MACE-MPA-0 (machine-learned potential) predicts that the (001) surface of GeSiN2O (P21) (9.6 Å film) has a surface energy of 1.4 J/m2.
MACE-MPA-0+D3(BJ) (machine-learned potential) gives the (010) surface plane of monoclinic copper germanium selenide (No. 9) (6.0 Å slab) a surface energy of 0.6 J/m2.
PBEsol gives the (110) surface of CuInTe2 (I-42d) (4.5 Å film) (remark: doubtful: it includes the strain energy of another functional's geometry) a surface energy of 0.3 J/m2.
PBEsol gives the (11-20) surface plane of rhombohedral manganese nickel telluride MnNiTe2 (No. 166) (5.7 Å slab) a surface energy of 0.7 J/m2.
MACE-MPA-0 (machine-learned potential) gives the (110) surface of Pb3S2Se (I4/mmm) (6.0 Å film) a surface energy of 0.1 J/m2.
PET-OMat-S (machine-learned potential) gives the (100) surface plane of tetragonal IrCuAl4 intermetallic (No. 97) (12.2 Å slab) a surface energy of 1.4 J/m2.
r2SCAN gives the (010) surface of SnO2 (Pbca) (14.5 Å film) (remark: doubtful: it includes the strain energy of another functional's geometry) a surface energy of 1.6 J/m2.
r2SCAN predicts that the (110) surface plane of tetragonal hafnium tin oxide HfSnO4 (No. 109) (9.6 Å slab) has a surface energy of 1.5 J/m2.
PW91 gives the (001) surface plane of fcc titanium (10.3 Å slab) (remark: doubtful: it includes the strain energy of another functional's geometry) a surface energy of 1.6 J/m2. In the lab, Ti (phase not stated) shows a mean surface energy of 1.69 J/m² (solid-vapor, at the melting point).
PBE gives the (110) surface plane of cubic MgLiBi intermetallic (No. 216) (4.6 Å slab) (remark: doubtful: the cells may differ in a second way, such as a distortion that only some of them made, so their differences needn't come from the stated change) a surface energy of 0.2 J/m2.
MACE-MPA-0 (machine-learned potential) gives the (100) surface plane of monoclinic NbW2Mo3 intermetallic (No. 12) (14.2 Å slab) a surface energy of 3.8 J/m2.
PET-MAD-S 1.6 (machine-learned potential) gives the (010) surface plane of orthorhombic indium gallium antimonide In2GaSb3 (No. 44) (20.3 Å slab) a surface energy of 0.5 J/m2.
PET-OMat-S (machine-learned potential) predicts that the (100) surface plane of rutile vanadium dioxide (No. 136) (11.3 Å slab) has a surface energy of 1.0 J/m2.
PBE gives the (11-20) surface of NiCu2Al (P3m1) (8.0 Å film) a surface energy of 1.4 J/m2.
LDA gives the (100) surface plane of tetragonal dimanganese antimonide (No. 129) (7.7 Å slab) (remark: not the ground state; doubtful: it includes the strain energy of another functional's geometry) a surface energy of 1.7 J/m2.
PW91 gives the (001) surface plane of monoclinic scandium lutetium oxide ScLuO3 (No. 12) (11.7 Å slab) (remark: doubtful: it includes the strain energy of another functional's geometry) a surface energy of 0.9 J/m2.